Simulation summary

formula	space group	system	method	remark	result
Co$_5$Ga$_4$Mn	P4/mmm, No. 123	(101) face, 11.1-Å-thick slab	DFT-PBEsol	-	surface energy σ 2.61 J m-2
Al$_5$As$_2$P$_3$	C2, No. 5	(100) face, 13.2-Å-thick slab	HLE17	-	calculated band gap E$_g$ 0.86 eV
BrHORb$_2$	P2$_1$/m, No. 11	(010) face, 11.0-Å-thick slab	DFT-PBEsol	-	electron affinity χ 1.46 eV
BaMgAgGe2	I-4m2	Zn substituting for Ge, 1 in 18	optB88-vdW	doubtful: it includes the strain energy of another functional's geometry	substitutional energy 0.29 eV